Computed values

r2SCAN meta-GGA gives Sr2Au6GaSn [Pmmn] a plasma frequency of 3.96 eV, a rms Fermi velocity of 6.73 ×10⁵ m/s, a resistivity times mean free path of 23.2 ×10⁻¹⁶ Ω m², a lowest plasma frequency of 3.42 eV, a highest plasma frequency of 4.63 eV and a resistivity times mean free path along best axis of 18.7 ×10⁻¹⁶ Ω m².
r2SCAN meta-GGA gives Ca₂MgZn [P4/mmm, tetragonal] a plasma frequency of 5.40 eV, a rms Fermi velocity of 6.79 ×10⁵ m/s, a resistivity times mean free path of 12.6 ×10⁻¹⁶ Ω m², a lowest plasma frequency of 5.26 eV, a highest plasma frequency of 5.66 eV and a resistivity times mean free path along best axis of 11.5 ×10⁻¹⁶ Ω m².
r2SCAN meta-GGA predicts that ScHf₂Co₄Si₄ [Immm, orthorhombic] has a plasma frequency of 2.55 eV, a rms Fermi velocity of 2.77 ×10⁵ m/s, a resistivity times mean free path of 22.9 ×10⁻¹⁶ Ω m², a lowest plasma frequency of 1.92 eV, a highest plasma frequency of 3.20 eV and a resistivity times mean free path along best axis of 16.0 ×10⁻¹⁶ Ω m².
r2SCAN meta-GGA gives Rh₆Sn₄B [P6₃/mmc, hexagonal] a plasma frequency of 2.60 eV, a rms Fermi velocity of 4.46 ×10⁵ m/s, a resistivity times mean free path of 34.8 ×10⁻¹⁶ Ω m², a lowest plasma frequency of 2.02 eV, a highest plasma frequency of 3.47 eV and a resistivity times mean free path along best axis of 22.2 ×10⁻¹⁶ Ω m².
r2SCAN meta-GGA predicts that Y4MgAgAl2 [R-3m] has a plasma frequency of 2.69 eV, a rms Fermi velocity of 2.98 ×10⁵ m/s, a resistivity times mean free path of 22.4 ×10⁻¹⁶ Ω m², a lowest plasma frequency of 2.65 eV, a highest plasma frequency of 2.79 eV and a resistivity times mean free path along best axis of 22.1 ×10⁻¹⁶ Ω m².
r2SCAN meta-GGA gives Y5TiAs6 [C2/m] a plasma frequency of 2.70 eV, a rms Fermi velocity of 5.14 ×10⁵ m/s, a resistivity times mean free path of 35.5 ×10⁻¹⁶ Ω m², a lowest plasma frequency of 2.55 eV, a highest plasma frequency of 2.89 eV and a resistivity times mean free path along best axis of 31.6 ×10⁻¹⁶ Ω m².
r2SCAN meta-GGA gives CsCl-type TmCd [Pm-3m] a plasma frequency of 4.85 eV, a rms Fermi velocity of 5.74 ×10⁵ m/s and a resistivity times mean free path of 12.3 ×10⁻¹⁶ Ω m².
r2SCAN meta-GGA predicts that SrMgAg4 [F-43m] has a plasma frequency of 5.20 eV, a rms Fermi velocity of 6.26 ×10⁵ m/s and a resistivity times mean free path of 13.0 ×10⁻¹⁶ Ω m².